DFT results

When the reaction Ti(CH3)Cl3* → TiCl3* + CH3* on Al-terminated γ-TiAl(110) precovered with 17.5 Al per nm² (1.37 nm² surface supercell) is calculated with harmonic transition-state theory on RPBE//rev-vdW-DF2 (remark: the path may rise further; only an estimate, as no saddle converged; may be too fast, as any rise to the separated fragments isn't counted; the reactant is unbound in this method, so this means little), the log10 of the rate constant of the forward reaction in s⁻¹ at 200 °C is 10.8, the log10 of the rate constant of the forward reaction in s⁻¹ at 300 °C is 11.1 and the log10 of the rate constant of the forward reaction in s⁻¹ at 400 °C is 11.3.
We ran PBEsol on HSE06 geometries on a pair made of F replacing O and Sr replacing Hf in ferroelectric orthorhombic hafnia (charge 0, spin 1/2, on the O site with 3 Hf at a mean 2.10 Å, about C1 symmetry, nucleus: F with 2 Hf at 2.09 to 2.18 Å and 1 Sr at 2.44 Å, part of the defect, 3.4 Å from the atom with the most spin) (remark: this charge is never the stable one; the electron may be partly the host's own; in a test radical the isotropic part was over 25% off the all-electron value) and found that its Fermi contact hyperfine constant for ¹⁹F is -0.08 MHz and its anisotropic ¹⁹F hyperfine constant b (A∥ = a + 2b) is 1.00 MHz.